compound  space group  case  method  result  observed
marcasite-type osmium diphosphide  -  uniaxial strain ∥ [100]: -1%  r²SCAN  lowest Γ-point phonon frequency excluding acoustic modes (imaginary reported as negative) 158.9 cm^-1  -
wurtzite GaN  P63mc  -1% uniaxial strain along [0001]  PBEsol  lowest Γ-point phonon frequency excluding acoustic modes (imaginary reported as negative) 136.2 cm^-1; mean electronic dielectric constant ε∞ 5.818; zero-frequency electronic refractive index (directional average) 2.412  unstrained GaN (P63mc): electronic permittivity = 5.35, refractive index = 2.32 (at 1550 nm)